First-principles data

- CsCl-type SrCd: PBE near-Fermi-level density of states (DOS, window half-width ≈ 0.2 eV) 0.687 states/eV per atom, average v_F 5.799 10⁵ m/s
- zinc-blende gallium monophosphide: LDA calculated E_gap 1.46 eV; vs measured: band gap = 2.25 eV (p-type)
- PtCu2 (space group I4/mmm): r2SCAN+SOC near-Fermi-level density of states (DOS, window half-width ≈ 0.2 eV) 0.379 states/eV per atom, average v_F 7.510 10⁵ m/s
- cubic boron nitride, under 2 GPa pressure: RPBE electron band mass 0.39 m_0
- tetragonal WGeC₂ (space group #115): PBEsol bulk modulus 186 GPa
- alpha-zirconium (space group #194), under 3 GPa pressure: EAM (force field) (remark: without LO-TO splitting) highest phonon wavenumber at q = 0 (without LO–TO splitting) 184 cm^-1
- cubic aluminium antimonide (AlSb) (space group #216), ε_biax = +3% in the (110) plane, all other strains zero: PBE+D3 ΔE vs. the undeformed cell 20.28 meV/atom, average in-plane stress (σ_xx + σ_yy)/2 (tensile > 0) 3.417 GPa
- CaF2-type platinum dialuminide, with the lattice vectors of PtGa₂: PBE near-Fermi-level density of states (DOS, window half-width ≈ 0.2 eV) 0.405 states/eV per atom, average v_F 9.876 10⁵ m/s
- trigonal PdCuSn₂ (space group #164): PET-OMat-S (machine-learned potential) elastic stiffness c44 43.69 GPa, polycrystalline Poisson's ratio ν (Hill average) 0.387, longitudinal sound velocity v_l (polycrystalline) 3.697 km s⁻¹, polycrystalline transverse sound velocity 1.585 km s⁻¹, Debye temperature Θ_D from the average sound velocity 196.3 K
- tetragonal GaAlN₂ (space group #123), -0.75% axial strain in the [110] direction: PBE0@PBE calculated smallest direct gap 4.186 eV
- tetragonal Si₃C (space group #115): PET-OMAD-S (machine-learned potential) (remark: doubtful: the cell and its end members may not have kept one structure) ΔH_mix from the Fd3̄m end members Si and C 196.5 meV/atom
- tetragonal zinc selenogallate (ZnGa₂Se₄) (space group #82), with the lattice vectors of ZnIn₂Se₄: HSE06@PBE calculated smallest direct gap 2.020 eV; vs measured: unstrained ZnGa2Se4 (defect chalcopyrite, I-4): band gap = 2.2 eV (298 K, approximate)